Formula & Space group & Method & Result \\
\hline
CrTl$_{2}$S$_{3}$ & C2/c, #15 & r2SCAN+rVV10 & nearest-neighbour bond length d(Cr–S) 2.19 angstrom; nearest-neighbour bond length d(Tl–S) 3.04 angstrom \\
NpFeCoP2 & I-4m2 & r2SCAN & nearest-neighbour bond length d(Co–P) 2.18 angstrom; nearest-neighbour bond length d(Fe–P) 2.18 angstrom; nearest-neighbour bond length d(Np–P) 3.03 angstrom \\
CrPt7 & Fm-3m & r2SCAN & nearest-neighbour bond length d(Cr–Pt) 2.78 angstrom; d$_{NN}$(Pt–Pt) 2.78 angstrom \\
Zr3FeZn2 & P4/mmm & r2SCAN & nearest-neighbour bond length d(Zr–Fe) 2.79 angstrom; nearest-neighbour bond length d(Zr–Zn) 2.88 angstrom \\
Ga$_{3}$ZnLa$_{4}$ & I4/mmm, #139 & r2SCAN & nearest-neighbour bond length d(La–Ga) 3.25 angstrom; nearest-neighbour bond length d(La–Zn) 3.27 angstrom \\
In3CrZr3S8 & P21/m & r2SCAN & nearest-neighbour bond length d(Cr–S) 2.46 angstrom; nearest-neighbour bond length d(Zr–S) 2.56 angstrom; nearest-neighbour bond length d(In–S) 2.99 angstrom \\
OsAgNaBr$_{6}$ & P$\bar{3}$1c, #163 & r2SCAN+rVV10 & nearest-neighbour bond length d(Os–Br) 2.50 angstrom; nearest-neighbour bond length d(Na–Br) 2.84 angstrom; nearest-neighbour bond length d(Ag–Br) 2.85 angstrom \\
SrLa2Ga2 & P4/mbm & r2SCAN & d$_{NN}$(Ga–Ga) 2.65 angstrom; nearest-neighbour bond length d(La–Ga) 3.28 angstrom; nearest-neighbour bond length d(Sr–Ga) 3.33 angstrom \\
Al$_{11}$Mg$_{3}$ & Immm, #71 & r2SCAN & d$_{NN}$(Al–Al) 2.65 angstrom; nearest-neighbour bond length d(Mg–Al) 2.90 angstrom \\
Eu4Ir8As7 & P21/m & r2SCAN & nearest-neighbour bond length d(Ir–As) 2.39 angstrom; nearest-neighbour bond length d(Eu–As) 2.89 angstrom \\
GaLaN & R$\bar{3}$m, #166 & r2SCAN & nearest-neighbour bond length d(Ga–N) 2.06 angstrom; nearest-neighbour bond length d(La–N) 2.43 angstrom \\
AuScGe & F$\bar{4}$3m, #216 & r2SCAN & nearest-neighbour bond length d(Au–Ge) 2.70 angstrom; nearest-neighbour bond length d(Sc–Au) 2.70 angstrom \\
ReLa$_{6}$O$_{12}$ & R$\bar{3}$, #148 & r2SCAN & nearest-neighbour bond length d(Re–O) 1.95 angstrom; nearest-neighbour bond length d(La–O) 2.33 angstrom \\
CaBiPuO6 & P-31c & r2SCAN+U & nearest-neighbour bond length d(Pu–O) 2.01 angstrom; nearest-neighbour bond length d(Bi–O) 2.34 angstrom; nearest-neighbour bond length d(Ca–O) 2.42 angstrom \\
MnCu$_{3}$Se$_{4}$ & I$\bar{4}$2m, #121 & r2SCAN & nearest-neighbour bond length d(Cu–Se) 2.38 angstrom; nearest-neighbour bond length d(Mn–Se) 2.42 angstrom \\
InMgCeBr$_{6}$ & P$\bar{3}$1c, #163 & r2SCAN+U & nearest-neighbour bond length d(Mg–Br) 2.70 angstrom; nearest-neighbour bond length d(Ce–Br) 2.93 angstrom; nearest-neighbour bond length d(In–Br) 3.30 angstrom \\
RuMg$_{2}$Si$_{2}$ & C2/m, #12 & r2SCAN & nearest-neighbour bond length d(Ru–Si) 2.34 angstrom; d$_{NN}$(Si–Si) 2.35 angstrom; nearest-neighbour bond length d(Mg–Si) 2.77 angstrom \\
InTl$_{3}$O$_{6}$ & R$\bar{3}$, #148 & r2SCAN & nearest-neighbour bond length d(In–O) 2.16 angstrom; nearest-neighbour bond length d(Tl–O) 2.22 angstrom \\
Re$_{2}$PbO$_{6}$ & R$\bar{3}$m, #166 & r2SCAN & nearest-neighbour bond length d(Re–O) 1.88 angstrom; nearest-neighbour bond length d(Pb–O) 2.32 angstrom \\
GaPt$_{6}$Si & I$\bar{4}$2m, #121 & r2SCAN & nearest-neighbour bond length d(Pt–Si) 2.40 angstrom; nearest-neighbour bond length d(Pt–Ga) 2.53 angstrom \\
CsPuCl6 & P-31c & r2SCAN+rVV10 & nearest-neighbour bond length d(Pu–Cl) 2.51 angstrom; nearest-neighbour bond length d(Cs–Cl) 3.56 angstrom \\
PuHBr$_{4}$ & P$\bar{1}$, #2 & r2SCAN+rVV10 & nearest-neighbour bond length d(H–Br) 1.62 angstrom; nearest-neighbour bond length d(Pu–Br) 2.84 angstrom \\
ordered In$_{0.5}$Al$_{0.5}$I$_{2}$ & P2$_{1}$/m, #11 & r2SCAN+rVV10 & nearest-neighbour bond length d(Al–I) 2.54 angstrom; nearest-neighbour bond length d(In–I) 3.40 angstrom \\
NpPaCs$_{2}$S$_{4}$ & P2/m, #10 & r2SCAN+rVV10 & nearest-neighbour bond length d(Pa–S) 2.76 angstrom; nearest-neighbour bond length d(Np–S) 2.83 angstrom; nearest-neighbour bond length d(Cs–S) 3.44 angstrom \\
Bi$_{3}$IrBa & Pmn2$_{1}$, #31 & r2SCAN+rVV10 & nearest-neighbour bond length d(Ir–Bi) 2.65 angstrom; nearest-neighbour bond length d(Ba–Ir) 3.39 angstrom \\
K$_{4}$Nb$_{8}$SiO$_{34}$P$_{4}$ & P$\bar{4}$m2, #115 & r2SCAN & nearest-neighbour bond length d(P–O) 1.52 angstrom; nearest-neighbour bond length d(Si–O) 1.64 angstrom; nearest-neighbour bond length d(Nb–O) 1.87 angstrom; nearest-neighbour bond length d(K–O) 2.63 angstrom \\
VNp$_{3}$Na$_{4}$S$_{8}$ & R$\bar{3}$m, #166 & r2SCAN & nearest-neighbour bond length d(V–S) 2.66 angstrom; nearest-neighbour bond length d(Np–S) 2.76 angstrom; nearest-neighbour bond length d(Na–S) 2.88 angstrom \\
V$_{5}$Sr$_{3}$S$_{11}$ & C2/c, #15 & r2SCAN & nearest-neighbour bond length d(V–S) 2.28 angstrom; nearest-neighbour bond length d(Sr–S) 3.03 angstrom \\
Mn$_{3}$MoV$_{2}$B$_{4}$ & Amm2, #38 & r2SCAN & d$_{NN}$(B–B) 1.76 angstrom; nearest-neighbour bond length d(Mn–B) 2.19 angstrom; nearest-neighbour bond length d(V–B) 2.26 angstrom; nearest-neighbour bond length d(Mo–B) 2.30 angstrom \\
K2GeTe3 & P-1 & r2SCAN+rVV10 & nearest-neighbour bond length d(Ge–Te) 2.54 angstrom; nearest-neighbour bond length d(K–Te) 3.48 angstrom \\
PaY$_{2}$Rb$_{2}$Te$_{6}$ & C2/m, #12 & r2SCAN+rVV10 & nearest-neighbour bond length d(Pa–Te) 3.09 angstrom; nearest-neighbour bond length d(Y–Te) 3.09 angstrom; nearest-neighbour bond length d(Rb–Te) 3.63 angstrom \\
ScMnSr$_{2}$Se$_{5}$ & Cmc2$_{1}$, #36 & r2SCAN+rVV10 & nearest-neighbour bond length d(Mn–Se) 2.38 angstrom; nearest-neighbour bond length d(Sc–Se) 2.61 angstrom; nearest-neighbour bond length d(Sr–Se) 3.09 angstrom \\